S substituting for Ti at the (131) twin boundary in C54 TiSi2, 1.37 solute atoms per nm², with a the shortest axis and c the longest by RPBE (remark: not checked against measurements) → minimum E_seg with respect to an equivalent bulk TiSi₂ site (negative if bound) -0.80 eV